Computed values

Q: What does binary-encounter-Bethe (BEB) theory on Hartree-Fock orbitals with an ωB97M-V threshold give for gaseous Co(EtCp)H (name: (ethylcyclopentadienyl)hydridocobalt) (remark: not checked against measurements; its ionization threshold is unsure; Hartree-Fock's electronic state may differ from DFT's)?
A: The total electron-impact ionization cross section Q_ion(10 eV) is 0.454 Å², the total electron-impact ionization cross section Q_ion(12 eV) is 1.38 Å², the total electron-impact ionization cross section Q_ion(15 eV) is 3.05 Å², the total electron-impact ionization cross section Q_ion(20 eV) is 6.78 Å², the total electron-impact ionization cross section Q_ion(30 eV) is 12.5 Å² and the total electron-impact ionization cross section Q_ion(50 eV) is 17.4 Å².

Q: What does binary-encounter-Bethe (BEB) theory on Hartree-Fock orbitals with an ωB97M-V threshold give for gaseous MoS2 (name: molybdenum disulfide) (remark: not checked against measurements; its ionization threshold is unsure; Hartree-Fock's electronic state may differ from DFT's)?
A: The total electron-impact ionization cross section Q_ion(10 eV) is 0.364 Å², the total electron-impact ionization cross section Q_ion(12 eV) is 1.18 Å², the total electron-impact ionization cross section Q_ion(15 eV) is 3.34 Å², the total electron-impact ionization cross section Q_ion(20 eV) is 6.36 Å², the total electron-impact ionization cross section Q_ion(30 eV) is 9.79 Å² and the total electron-impact ionization cross section Q_ion(50 eV) is 12.0 Å².

Q: What does binary-encounter-Bethe (BEB) theory on Hartree-Fock orbitals with an ωB97M-V threshold give for gaseous SiMe2 (name: dimethylsilicon) (remark: not checked against measurements)?
A: The total electron-impact ionization cross section Q_ion(10 eV) is 0.568 Å², the total electron-impact ionization cross section Q_ion(12 eV) is 1.18 Å², the total electron-impact ionization cross section Q_ion(15 eV) is 2.19 Å², the total electron-impact ionization cross section Q_ion(20 eV) is 4.51 Å², the total electron-impact ionization cross section Q_ion(30 eV) is 7.53 Å² and the total electron-impact ionization cross section Q_ion(50 eV) is 9.64 Å².

Task: estimate the binary-encounter-Bethe (BEB) theory on Hartree-Fock orbitals with an ωB97M-V threshold result for gaseous GaMe2(SH) (name: dimethyl(sulfanyl)gallium) (remark: not checked against measurements).
Answer: total electron-impact ionization cross section Q_ion(10 eV) 0.0850 Å², total electron-impact ionization cross section Q_ion(12 eV) 0.775 Å², total electron-impact ionization cross section Q_ion(15 eV) 2.08 Å², total electron-impact ionization cross section Q_ion(20 eV) 5.22 Å², total electron-impact ionization cross section Q_ion(30 eV) 9.21 Å² and total electron-impact ionization cross section Q_ion(50 eV) 12.3 Å²

Q: What does binary-encounter-Bethe (BEB) theory on Hartree-Fock orbitals with an ωB97M-V threshold give for gaseous MnI(CO)4 (name: tetracarbonyliodomanganese) (remark: not checked against measurements; its ionization threshold is unsure; Hartree-Fock's electronic state may differ from DFT's)?
A: The total electron-impact ionization cross section Q_ion(10 eV) is 0.371 Å², the total electron-impact ionization cross section Q_ion(12 eV) is 1.49 Å², the total electron-impact ionization cross section Q_ion(15 eV) is 3.20 Å², the total electron-impact ionization cross section Q_ion(20 eV) is 5.81 Å², the total electron-impact ionization cross section Q_ion(30 eV) is 11.0 Å² and the total electron-impact ionization cross section Q_ion(50 eV) is 15.7 Å².

Q: What does binary-encounter-Bethe (BEB) theory on Hartree-Fock orbitals with an ωB97M-V threshold give for gaseous GaCl2(NHtBu) (name: (tert-butylamido)dichlorogallium) (remark: not checked against measurements)?
A: The total electron-impact ionization cross section Q_ion(10 eV) is 0.112 Å², the total electron-impact ionization cross section Q_ion(12 eV) is 0.388 Å², the total electron-impact ionization cross section Q_ion(15 eV) is 2.05 Å², the total electron-impact ionization cross section Q_ion(20 eV) is 6.73 Å², the total electron-impact ionization cross section Q_ion(30 eV) is 13.6 Å² and the total electron-impact ionization cross section Q_ion(50 eV) is 19.4 Å².

Q: What does binary-encounter-Bethe (BEB) theory on Hartree-Fock orbitals with an ωB97M-V threshold give for gaseous CoBr(CO) (name: bromo(carbonyl)cobalt) (remark: not checked against measurements; Hartree-Fock's electronic state may differ from DFT's)?
A: The total electron-impact ionization cross section Q_ion(10 eV) is 0.134 Å², the total electron-impact ionization cross section Q_ion(12 eV) is 0.833 Å², the total electron-impact ionization cross section Q_ion(15 eV) is 2.10 Å², the total electron-impact ionization cross section Q_ion(20 eV) is 3.94 Å², the total electron-impact ionization cross section Q_ion(30 eV) is 6.68 Å² and the total electron-impact ionization cross section Q_ion(50 eV) is 9.03 Å².

Task: estimate the binary-encounter-Bethe (BEB) theory on Hartree-Fock orbitals with an ωB97M-V threshold result for gaseous VO(OH) (name: hydroxooxovanadium) (remark: not checked against measurements; Hartree-Fock's electronic state may differ from DFT's).
Answer: total electron-impact ionization cross section Q_ion(10 eV) 0.134 Å², total electron-impact ionization cross section Q_ion(12 eV) 0.370 Å², total electron-impact ionization cross section Q_ion(15 eV) 1.08 Å², total electron-impact ionization cross section Q_ion(20 eV) 2.50 Å², total electron-impact ionization cross section Q_ion(30 eV) 4.50 Å² and total electron-impact ionization cross section Q_ion(50 eV) 6.31 Å²